1. tetragonal In5PAs4 (I-4, No. 82), (001) biaxial strain, ε = -2%: r2SCAN0 calculated minimum direct band gap 1.467 eV